First-principles data

1. ScCa$_2$O$_3$ in Immm: MACE-MPA-0 (machine-learned potential) modulus of rigidity (Hill average) 67.29 GPa, polycrystalline Young's modulus (Hill) 165.9 GPa, ν$_{VRH}$ 0.233, polycrystalline P-wave velocity 7.380 km/s, transverse acoustic velocity v$_T$ in polycrystalline form 4.354 km/s, Θ$_D$ (elastic) 603.3 K
2. CuTa in P-6m2: MACE-MPA-0 (machine-learned potential) modulus of rigidity (Hill average) 17.24 GPa, polycrystalline Young's modulus (Hill) 49.60 GPa, elastic stiffness c11 178.0 GPa, elastic stiffness c12 172.3 GPa, elastic stiffness c13 71.30 GPa, elastic stiffness c33 234.4 GPa
3. Al$_8$HgCu$_3$ in Pm-3m: GGA-PBEsol modulus of rigidity (Hill average) 41.95 GPa, polycrystalline Young's modulus (Hill) 109.9 GPa, ν$_{VRH}$ 0.310, polycrystalline P-wave velocity 5.501 km/s, transverse acoustic velocity v$_T$ in polycrystalline form 2.885 km/s, Θ$_D$ (elastic) 376.1 K
4. Cu2 Mg1 Si1 Te4 in I-42m: optB88-vdW modulus of rigidity (Hill average) 19.12 GPa, polycrystalline Young's modulus (Hill) 51.11 GPa, elastic stiffness c11 70.27 GPa, elastic stiffness c12 46.98 GPa, elastic stiffness c13 43.45 GPa